Computed values

Crystal  System  Theory  Remark  Excess stress per face along the cell's 5.27 Å edge (positive if tensile) [N/m]  Excess stress per face perpendicular to the cell's 5.27 Å edge (positive if tensile) [N/m]  Magnitude of the shear excess stress per face along the cell's 5.27 Å edge [N/m]
freestanding (011)-oriented ZrO2 thin film 8 cation layers thick, cut from the ferroelectric orthorhombic Pca2_1 phase  polar axis: c, cell: 1x2 (76 Å²), adsorbates: OH⁻ (positive face) and H⁺ (negative face), pairs per cell: 1  r²SCAN+rVV10  not checked against measurements; includes the effect of the field from its faces' net charge  -0.58  3.13  1.07